{"formula": "solid Al2Cu2(OtBu)8", "case": "molecular crystal, SG P-1, 1 f.u./primitive cell", "xc": "r2SCAN+rVV10//rev-vdW-DF2", "remark": "the same calculation in rev-vdW-DF2 missed its lab check on differences between like compounds; the crystal's bond lengths may be wrong, to judge by measurements", "static sublimation energy (no vibrations) [kJ/mol]": 181.2, "sublimation enthalpy at 298 K (estimated as the static energy minus 2RT) [kJ/mol]": 176.3}
{"formula": "solid Ta(C5H15N2Si)2(C7H7)(NtBu) (C5H15N2Si has SMILES CN(C)[N-][Si](C)(C)C, C7H7 has SMILES [CH2-]c1ccccc1)", "case": "molecular crystal, space group P21/c, 4 formula units per primitive cell", "xc": "rev-vdW-DF2", "remark": "this method missed its lab check on differences between like compounds; this functional's sublimation energies depend on the pseudopotentials", "static sublimation energy (no vibrations) [kJ/mol]": 148.1, "sublimation enthalpy at 298 K (estimated as the static energy minus 2RT) [kJ/mol]": 143.2, "energy to separate the crystal into unrelaxed molecules [kJ/mol]": 154.3, "energy change of a free molecule on relaxing from its shape in the crystal [kJ/mol]": -6.2}
{"formula": "solid Ti(C11H23N2)2Cl2 (C11H23N2 has SMILES CCCCC(=NC(C)C)[N-]C(C)C)", "case": "molecular crystal, space group Pccn, 4 formula units per primitive cell", "xc": "r2SCAN-D4//rev-vdW-DF2", "remark": "the same calculation in rev-vdW-DF2 missed its lab check on differences between like compounds", "static sublimation energy (no vibrations) [kJ/mol]": 143.6, "sublimation enthalpy at 298 K (estimated as the static energy minus 2RT) [kJ/mol]": 138.7, "D4 dispersion part of the static sublimation energy [kJ/mol]": 91.2}
{"formula": "solid Ga(CH6N2)(Me)3 (CH6N2 has SMILES CNN)", "case": "molecular crystal, space group P21/c, 4 formula units per primitive cell", "xc": "rev-vdW-DF2", "remark": "this method missed its lab check on differences between like compounds; this functional's sublimation energies depend on the pseudopotentials", "static sublimation energy (no vibrations) [kJ/mol]": 92.9, "sublimation enthalpy at 298 K [kJ/mol]": 87.9, "energy to separate the crystal into unrelaxed molecules [kJ/mol]": 101.5, "energy change of a free molecule on relaxing from its shape in the crystal [kJ/mol]": -8.6}
{"formula": "sublimation Cu2(C10H19N2)2(s) → Cu2(C10H19N2)2(g) (C10H19N2 has SMILES CC(C)(C)N=C1CCC(C)(C)[N-]1)", "case": "P21/c molecular crystal with 2 formula units in the primitive unit cell", "xc": "r2SCAN+rVV10//rev-vdW-DF2", "remark": "the same calculation in rev-vdW-DF2 missed its lab check on differences between like compounds", "static sublimation energy (no vibrations) [kJ/mol]": 162.3, "sublimation enthalpy at 298 K [kJ/mol]": 159.3}
{"formula": "vaporization of solid InBr3 according to 2 InBr3(s) → In2Br6(g)", "case": "layer structure, SG C2/m, 2 f.u./primitive cell", "xc": "rev-vdW-DF2", "remark": "this method missed its lab check on differences between like compounds; the volume may be wrong, to judge by measurements; this functional's sublimation energies depend on the pseudopotentials", "static sublimation energy (no vibrations) [kJ/mol]": 174.1, "sublimation enthalpy at 298 K [kJ/mol]": 169.3}
{"formula": "solid W(C6H5O)6 (C6H5O has SMILES [O-]c1ccccc1)", "case": "P21/c molecular crystal with 4 formula units in the primitive unit cell", "xc": "rev-vdW-DF2", "remark": "this method missed its lab check on differences between like compounds; this functional's sublimation energies depend on the pseudopotentials", "static sublimation energy (no vibrations) [kJ/mol]": 205.4, "sublimation enthalpy at 298 K (estimated as the static energy minus 2RT) [kJ/mol]": 200.5, "energy to separate the crystal into unrelaxed molecules [kJ/mol]": 226.1, "energy change of a free molecule on relaxing from its shape in the crystal [kJ/mol]": -20.6}
{"formula": "sublimation 1/4 Zn4(C5H9O)4(Et)4(s) → ZnC7H14O(g) (C5H9O has SMILES [O-]C1CCCC1)", "case": "molecular crystal, P21, Z = 2 (primitive cell)", "xc": "r2SCAN+rVV10//rev-vdW-DF2", "remark": "the same calculation in rev-vdW-DF2 missed its lab check on differences between like compounds", "static sublimation energy (no vibrations) [kJ/mol]": 186.4, "sublimation enthalpy at 298 K (estimated as the static energy minus 2RT) [kJ/mol]": 181.5}
{"formula": "sublimation In2(C6H9F3NO)2(Me)4(s) → In2(C6H9F3NO)2(Me)4(g) (C6H9F3NO has SMILES CC(C)(C)N=C([O-])C(F)(F)F)", "case": "hypothetical molecular crystal built by substitution in the Al analogue's structure, P21/c, 2 f.u. in the primitive cell, crystallographic disorder replaced by an ordered arrangement", "xc": "PBE0-D4//rev-vdW-DF2", "remark": "the same calculation in rev-vdW-DF2 missed its lab check on differences between like compounds", "static sublimation energy (no vibrations) [kJ/mol]": 106.6, "sublimation enthalpy at 298 K (estimated as the static energy minus 2RT) [kJ/mol]": 101.7, "D4 dispersion part of the static sublimation energy [kJ/mol]": 127.4}
{"formula": "sublimation Ag2(thd)2(PEt3)2(s) → Ag2(thd)2(PEt3)2(g)", "case": "P-1 molecular crystal with 2 formula units in the primitive unit cell", "xc": "PBE0-D4//rev-vdW-DF2", "remark": "the same calculation in rev-vdW-DF2 missed its lab check on differences between like compounds", "static sublimation energy (no vibrations) [kJ/mol]": 168.6, "sublimation enthalpy at 298 K (estimated as the static energy minus 2RT) [kJ/mol]": 163.6, "D4 dispersion part of the static sublimation energy [kJ/mol]": 200.6}
{"formula": "solid Hf(C8H11)2Cl2 (C8H11 has SMILES Cc1c[c-](C)cc1C)", "case": "C2/c molecular solid, 2 f.u. in each primitive cell, hypothetical packing borrowed from the analogous zirconium compound", "xc": "r2SCAN+rVV10//rev-vdW-DF2", "remark": "the same calculation in rev-vdW-DF2 missed its lab check on differences between like compounds", "static sublimation energy (no vibrations) [kJ/mol]": 140.5, "sublimation enthalpy at 298 K (estimated as the static energy minus 2RT) [kJ/mol]": 135.5}
{"formula": "sublimation of 1/4 mol of solid W4Cl16S4 to give 1 mol of gaseous WCl4S", "case": "P21/c molecular crystal with 2 formula units in the primitive unit cell", "xc": "rev-vdW-DF2", "remark": "this method missed its lab check on differences between like compounds; this functional's sublimation energies depend on the pseudopotentials", "static sublimation energy (no vibrations) [kJ/mol]": 86.0, "sublimation enthalpy at 298 K [kJ/mol]": 81.0}
{"formula": "solid Ga(C5H13N3)H3 (C5H13N3 has SMILES CN(C)C(=N)N(C)C)", "case": "P21/c molecular crystal with 4 formula units in the primitive unit cell", "xc": "PBE0-D4//rev-vdW-DF2", "remark": "the same calculation in rev-vdW-DF2 missed its lab check on differences between like compounds", "static sublimation energy (no vibrations) [kJ/mol]": 107.4, "sublimation enthalpy at 298 K (estimated as the static energy minus 2RT) [kJ/mol]": 102.5, "D4 dispersion part of the static sublimation energy [kJ/mol]": 74.0}
{"formula": "the sublimation Y2(C5H4Me)4(OiPr)2(s) → Y2(C5H4Me)4(OiPr)2(g)", "case": "molecular crystal, space group P21/c, 2 formula units per primitive cell", "xc": "rev-vdW-DF2", "remark": "this method missed its lab check on differences between like compounds; this functional's sublimation energies depend on the pseudopotentials", "static sublimation energy (no vibrations) [kJ/mol]": 175.9, "sublimation enthalpy at 298 K (estimated as the static energy minus 2RT) [kJ/mol]": 170.9, "energy to separate the crystal into unrelaxed molecules [kJ/mol]": 179.6, "energy change of a free molecule on relaxing from its shape in the crystal [kJ/mol]": -3.7}
{"formula": "solid Ga(C6H14PSe2)3 (C6H14PSe2 has SMILES CC(C)P(=[Se])([Se-])C(C)C)", "case": "P21/c molecular crystal with 4 formula units in the primitive unit cell", "xc": "PBE0-D4//rev-vdW-DF2", "remark": "the same calculation in rev-vdW-DF2 missed its lab check on differences between like compounds; the molecule's bonding changes as it leaves the crystal", "static sublimation energy (no vibrations) [kJ/mol]": 187.8, "sublimation enthalpy at 298 K (estimated as the static energy minus 2RT) [kJ/mol]": 182.8, "D4 dispersion part of the static sublimation energy [kJ/mol]": 199.6}
{"formula": "solid Zr(C12H17)(C7H7) (C12H17 has SMILES C=C[CH-]C1=CCC2CC1C2(C)C, C7H7 has SMILES C1=CC=C[CH-]C=C1)", "case": "molecular crystal, space group P212121, 4 formula units per primitive cell, an ordered model of a disordered crystal", "xc": "r2SCAN+rVV10//rev-vdW-DF2", "remark": "the same calculation in rev-vdW-DF2 missed its lab check on differences between like compounds", "static sublimation energy (no vibrations) [kJ/mol]": 129.2, "sublimation enthalpy at 298 K (estimated as the static energy minus 2RT) [kJ/mol]": 124.2}